Simulation summary

We ran rev-vdW-DF2//r2SCAN+rVV10 on the etch step F2(g) → F (on a further Si and a further Si) + F (on its neighbour Si), with the surface's Si-Si parted (the first reaction of F2 near the Ge-Si dimer bond of (*Si)2(*SiF)GeF; Ge in place of the reacting Si atom) on dimer-reconstructed Si(100)-(2×1) surface with each dimer atom capped by one F (surface area of 1.18 nm² per cell) (remark: not checked against measurements) and found that its adsorption energy E_ads prior to reaction, with negative values for exothermic adsorption is -0.13 eV and its reaction energy from the separated reactants to the product is -5.64 eV.